Computed values

A (100) film of YRu2GeSi (about 8 Å thick, with Co for the outermost Ru) was studied in SOGGA, where its density of states within about 0.2 eV of the Fermi energy equals 0.726 states/eV per atom, its spin polarization near EF equals -15.24 % and its maximum atom-resolved spin moment equals 0.819 μB.
The (001) surface of Hf5C4N [I4/m] (4.6 Å film) was studied in PBEsol, where its vacuum work function equals 2.9 eV.
SnPb₄Se₅ (100) [C2/m] (18.6 Å thick) was studied in HSE06, where its surface energy γ equals 0.3 J/m^2.
ScHfGa6 [P4/mmm] was studied in r2SCAN, where its length of lattice vector a equals 4.069 angstrom and its unit-cell edge length c equals 8.121 angstrom.